Computed values

optB88-vdW//rev-vdW-DF2 run on cementite-type Pd₃P (remark: not checked against measurements; counts from a falsely ferromagnetic state of an element) finished: formation enthalpy at 298 K including harmonic vibrational contributions, with solid Pd and black phosphorus as reference states = -0.428 eV atom⁻¹
r2SCAN+rVV10//rev-vdW-DF2 run on AlBr3 (space group P21/c) (remark: not checked against measurements) finished: ΔHf(298 K) from Al(s) and Br₂(g, 1 bar), harmonic approximation = -1.437 eV atom⁻¹
rev-vdW-DF2 run on Zr2P (space group Cmmm) (remark: not checked against measurements) finished: formation enthalpy at 298 K including harmonic vibrational contributions, with solid Zr and black phosphorus as reference states = -1.131 eV atom⁻¹
optB88-vdW//rev-vdW-DF2 run on ScBr3 (space group R-3) (remark: not checked against measurements; has imaginary modes) finished: ΔHf(298 K) from Sc(s) and Br₂(g, 1 bar), harmonic approximation = -2.067 eV atom⁻¹
rev-vdW-DF2 run on Ni₂H (space group P3̄m1, no. 164) (remark: not checked against measurements) finished: ΔHf(298 K) from Ni(s) and H₂(g, 1 bar), harmonic approximation = -0.005 eV atom⁻¹
optB88-vdW//rev-vdW-DF2 run on Hf3Al2 (space group P42/mnm) finished: formation enthalpy at 298 K including harmonic vibrational contributions = -0.321 eV atom⁻¹
RPBE//rev-vdW-DF2 run on Al₃Zr₅ (space group I4/mcm, no. 140) finished: formation enthalpy at 298 K including harmonic vibrational contributions = -0.376 eV atom⁻¹
optB88-vdW//rev-vdW-DF2 run on rock-salt HfN (space group Fm-3m) (remark: not checked against measurements) finished: ΔHf(298 K) from Hf(s) and N₂(g, 1 bar), harmonic approximation = -1.871 eV atom⁻¹
RPBE//rev-vdW-DF2 run on α-Ta5Si3 (space group I4/mcm) finished: formation enthalpy at 298 K including harmonic vibrational contributions = -0.602 eV atom⁻¹
rev-vdW-DF2 run on Zn₁₃Rh (space group C2/m, no. 12) (remark: not checked against measurements) finished: formation enthalpy at 298 K including harmonic vibrational contributions = -0.121 eV atom⁻¹
rev-vdW-DF2 run on Magnéli phase V₅O₉ (remark: not checked against measurements; open d shells are described poorly without a U) finished: ΔHf(298 K) from V(s) and O₂(g, 1 bar), harmonic approximation = -2.501 eV atom⁻¹
rev-vdW-DF2 run on Nb₂P (space group Pmma, no. 51) (remark: not checked against measurements) finished: formation enthalpy at 298 K including harmonic vibrational contributions, with solid Nb and black phosphorus as reference states = -0.852 eV atom⁻¹
r2SCAN+rVV10//rev-vdW-DF2 run on α-TiBr₃ (remark: not checked against measurements; has imaginary modes; open d shells are described poorly without a U) finished: ΔHf(298 K) from Ti(s) and Br₂(g, 1 bar), harmonic approximation = -1.659 eV atom⁻¹
optB88-vdW//rev-vdW-DF2 run on α-Co₂Si (remark: a lower electronic state may exist) finished: formation enthalpy at 298 K including harmonic vibrational contributions = -0.369 eV atom⁻¹
r2SCAN+rVV10//rev-vdW-DF2 run on NbP2 (space group C2/m) (remark: not checked against measurements) finished: formation enthalpy at 298 K including harmonic vibrational contributions, with solid Nb and black phosphorus as reference states = -0.792 eV atom⁻¹
r2SCAN+rVV10//rev-vdW-DF2 run on Pd₃Si (space group Pnma, no. 62) (remark: counts from a falsely ferromagnetic state of an element) finished: formation enthalpy at 298 K including harmonic vibrational contributions = -0.610 eV atom⁻¹